DFT results

Compound & Space group & System & Theory & Remark & Result \\
\hline
initially bare bixbyite Y2O3(111), after replacing 6.2 O per nm² by 2 Cl each & - & reaction O(surface) + Cl2(g) → 2 Cl(surface) + 1/2 O2(g), 1.94 nm² cell & RPBE//r2SCAN+rVV10 & not checked against measurements; a rebuilt layer, which a real surface needn't reach & mean reaction energy between zero coverage and this coverage -0.91 eV \\
slab model of the orthorhombic Pca21 HfO$_2$ (011) surface (free-standing, 8 cation layers) & - & uncapped film with its in-plane lattice relaxed, polar direction c, areas of the unrelaxed cut, sides named by that cut's polarization & r2SCAN+rVV10 & not checked against measurements; the film left that phase as it relaxed, and what it became depends on the search & ⟨d$_M$–O⟩ for μ_3-O at the positive polar surface 2.12 Å; ⟨q$_{Bader}$⟩ of O_3c at the positive polar surface -1.31 e \\
Si2N2O & Cmc21 & N on O's site next to interstitial H, charge +1, spin 1/2, about Cs symmetry, nucleus: Si with 1 O at 1.62 Å and 3 N at 1.71 to 1.74 Å, 3.64 Å from the atom with the most spin, mean of 2 alike & DD-PBE0 on HSE06 geometries & the isotropic part lacks core polarization & isotropic hyperfine constant a(²⁹Si) 4.66 MHz; axial spin-dipolar term b of the ²⁹Si A-tensor (A∥ = a$_{iso}$ + 2b) -0.17 MHz \\
H at an O vacancy site in amorphous In Ga oxide with In and Ga in the atomic ratio 3:1 & - & avg. over sites & hybrid DFT (HSE06) & a learned potential made the glass; not checked against measurements; leaves out levels buried in the valence band, so may be too shallow; some of its traps are shallow in r2SCAN, and may ionise in a larger cell & occupied Kohn–Sham defect level relative to the CBM, q = -1 -0.53 eV \\